Simulation summary

Task: estimate the GW (G₀W₀@HSE06) result for CoAgS2 (space group No. 12).
Answer: computed band gap 1.68 eV

Q: What does HISS give for SnGe7Pb4 (space group No. 156)?
A: The volume is 28.9 A^3/atom.

Q: What does PET-OMat-S (machine-learned potential) give for NiCa2 (space group No. 140)?
A: The formation energy from the elements is -0.06 eV/atom.

Q: What does r2SCAN meta-GGA give for TiAuIn (space group P63/mmc)?
A: The λ_e-ph is 0.651 and the 300 K electron mean free path is 2.456 nm.

Q: What does WC give for ZnMg3O4 (space group No. 123) (remark: doubtful: it includes the strain energy of another functional's geometry)?
A: The formation energy from the elements is -2.43 eV/atom.

Task: estimate the HSE06 hybrid DFT result for Ga2InBSb4 (space group No. 160).
Answer: volume 27.5 A^3/atom

Q: What does MVS give for CuAgIn2S4 (space group I-4)?
A: The computed band gap is 0.92 eV.

Q: What does DFT (PBEsol) give for SnSiGe2 (space group No. 160) (at 2 GPa)?
A: The computed band gap is 0.00 eV.

Q: What does DFT (PBEsol) give for InBa3N (space group No. 221)?
A: The volume is 33.0 A^3/atom.

Task: estimate the DFT (PBEsol) result for HfO2 (space group Pca21).
Answer: computed band gap 4.34 eV
In experiments on HfO2 (monoclinic, P21/c), the band gap is 5.8 eV.

Task: estimate the r2SCAN meta-GGA result for antiperovskite SnSr3O.
Answer: G_H 39.50 GPa, Young's modulus (Voigt–Reuss–Hill average) 93.31 GPa, elastic tensor component C11 96.79 GPa, elastic tensor component C12 24.74 GPa, elastic tensor component C44 42.01 GPa and highest Γ-point phonon frequency of the simulation cell 253.2 cm^-1

Task: estimate the r2SCAN meta-GGA result for CuPt2Zr (space group No. 139) (on the lattice of TiPt2Cu).
Answer: phonon contribution to the basal-plane electrical resistivity at room temperature 11.43 μΩ·cm, ρ_ph(300 K) along c 4.315 μΩ·cm, λ_e-ph 0.159 and 300 K electron mean free path 18.00 nm